With DFT-LDA, we obtain for CaB2O4 (Cccm) (remark: doubtful) a direction-averaged hole mass mh (harmonic mean) of 1.318 m0.
Calculations on cadmium dolomite (MgCdC₂O₆) ([112̄0] axis strained by -4.5%, remaining dimensions unchanged) with DFT (PBEsol) (remark: doubtful) yield a direction-averaged hole mass mh (harmonic mean) of 2.305 m0.
Calculations on rhombohedral HgAl₄As₄Se (R3m, #160) with DFT (PBEsol) yield a direction-averaged hole mass mh (harmonic mean) of 0.238 m0.
With EV93, we obtain for monoclinic Mg₂ZrHfN₄ (P2/m, #10) a direction-averaged hole mass mh (harmonic mean) of 0.491 m0.
With r2SCAN meta-GGA, we obtain for Zn2ScPN4 (I-4) a direction-averaged hole mass mh (harmonic mean) of 1.393 m0.
Calculations on Cs2CuAuCl6 (I4/mmm) with r2SCAN meta-GGA yield a direction-averaged hole mass mh (harmonic mean) of 0.336 m0, an arithmetic mean of the Voigt and Reuss shear moduli of 9.41 GPa, a Young's modulus E in the Hill approximation of 23.93 GPa, a C11 of 33.44 GPa and a C12 of 11.48 GPa.
Calculations on LiNbO3-type magnesium metatitanate with DFT-LDA yield a direction-averaged hole mass mh (harmonic mean) of 1.809 m0.
With DFT-LDA, we obtain for monoclinic C₄H₂N₄S₄ (C2/c, #15) (under 6 GPa pressure) a direction-averaged hole mass mh (harmonic mean) of 2.253 m0.
With r2SCAN meta-GGA, we obtain for monoclinic Ba₂Ag₂HfSe₄S (Cm, #8) a direction-averaged hole mass mh (harmonic mean) of 0.384 m0.
Calculations on ZnGe2O5 (P-1) with r2SCAN meta-GGA yield a direction-averaged hole mass mh (harmonic mean) of 2.649 m0.
Calculations on Be4CdSe5 (P3m1) with r2SCAN meta-GGA yield a direction-averaged hole mass mh (harmonic mean) of 0.578 m0.
With DFT (PBEsol), we obtain for K2BaSnI6 (R3) (at 2 GPa) (remark: doubtful) a direction-averaged hole mass mh (harmonic mean) of 1.662 m0.
With rVV10, we obtain for monoclinic C₆H₈N₂O₂ (P2₁/c, #14) (-1.2% (001) biaxial strain) (remark: doubtful) a direction-averaged hole mass mh (harmonic mean) of 2.816 m0.
With rVV10, we obtain for monoclinic Nb₂Sn₃S₁₀ (C2/m, #12) (shear strain of +4.5% between the [010] and [100] directions) a direction-averaged hole mass mh (harmonic mean) of 1.584 m0, a strain-induced change in total energy of 2.519 meV per atom and a shearing stress of 1.569 GPa.
With r2SCAN meta-GGA, we obtain for monoclinic Cu₂SO₄ (cuprous sulfate) (P2/c, #13) a direction-averaged hole mass mh (harmonic mean) of 1.778 m0.
Calculations on PbZnSe2 (I-42d) with r2SCAN meta-GGA (remark: doubtful: it relaxed to a cell whose proportions differ from the given one's by over 8%) yield a direction-averaged hole mass mh (harmonic mean) of 0.838 m0.